Calculated properties

At the DFT (PBEsol) level, tetragonal LiBSe₂ (space group I-42d, No. 122) (P = 4.5 GPa) shows a low-frequency dielectric constant of 8.4. At the DFT (r2SCAN) level, orthorhombic BaZnO₂ (space group Cmcm, No. 63) shows a low-frequency dielectric constant of 17.1. At the r2SCAN+D4 level, tetragonal BeCN₂ (space group I-42d, No. 122) shows a low-frequency dielectric constant of 6.5. According to DFT (r2SCAN), tetragonal CsRbInGaO₄ (space group I-4, No. 82) has a low-frequency dielectric constant of 11.3.